Calculated properties

With r2SCAN+rVV10, we obtain for HfTe2O8 [P21, #4] a bulk modulus K of 126 GPa.
With r2SCAN+rVV10, we obtain for YIn11N12 [P3m1, #156] a bulk modulus K of 142 GPa.